DFT-r2SCAN gives the (11-20) surface of Co4Pd2Ni in R3m (6.4 Å film) a WF of 4.46 eV.

WC gives ScIrGa2 (001) in P21/m (9.6 Å thick film) a WF of 3.47 eV.

DFT-PBEsol gives HfIn2 (001) in I41/amd (20.1 Å thick film) a WF of 3.94 eV.

DFT-HSE06 predicts that Ni3CuAl2 (100) in Cmmm (6.9 Å thick film) (remark: doubtful: the k-mesh, or the interpolation on it, may be too coarse) has a WF of 4.41 eV.

DFT-r2SCAN predicts that RuAgCu2 (11-20) in P3m1 (5.3 Å thick film) (remark: doubtful) has a WF of 4.42 eV.

BEEF-vdW gives Y2RuF2 (100) in I4/mmm (3.5 Å thick film) (remark: doubtful) a WF of 3.01 eV.

vdW-DF2 predicts that a (10-10) slab of Zr3Mn3Ge2Si (approximately 11 Å thick, indexed in the unit cell of the ordered structure) has a WF of 3.47 eV.

DFT-r2SCAN gives Pd3Cu2In (010) in Cmmm (12.3 Å thick film) a WF of 4.54 eV.

DFT-PBEsol gives a (100) slab of BaAu2InSn (around 9 angstroms thick, outermost gold swapped out for silver) a WF of 3.81 eV.

DFT-r2SCAN gives TaNb6 (100) in I4/mmm (8.2 Å thick film) a WF of 3.55 eV.

r2SCAN+SOC predicts that the (101) surface of Ti4Pt5Zn in P4/mmm (11.1 Å film) has a WF of 4.21 eV.

r2SCAN+D3(BJ) gives a 2D sheet of Cu2Sb2Se5 in C2/m (layer number N = 1) a WF of 5.55 eV.